Computed values

| Crystal | System | Functional | Remark | Arrhenius parameter Ea for the rate constant from the adsorbed state at 250 °C [eV] | log10 of the surface reaction rate constant relative to the adsorbed state, k in s⁻¹, T = 250 °C | log10(k_rev/s⁻¹) at 250 °C | log10 of the reaction probability at 250 °C |
|---|---|---|---|---|---|---|---|
| a-SiO2 with a surface OH coverage of 4.1 per nm² | reaction O-H* + Mo(NtBu)2(NMe2)2 → O-Mo(NtBu)2(NMe2)* + HNMe2 (Mo(NtBu)2(NMe2)2 = bis(tert-butylimido)bis(dimethylamido)molybdenum) at a full inhibitor layer of bis(dimethylamino)dimethylsilane (bound by SiMe2(NMe2)2 + H* → SiC4H12N* + C2H7N; 2.1 per nm²), less one molecule per cell,, 1.45 nm² slab cell, gas phase at 10 Pa | transition-state theory on optB88-vdW//r²SCAN+rVV10 | not checked against measurements; from a constrained structure, not a true saddle; one patch of a glass that a learned potential made; the reference layer relaxed to a lower form; the slab has a lower form; with estimated vibrations | 0.38 | 4.2 | 4.8 | -4.4 |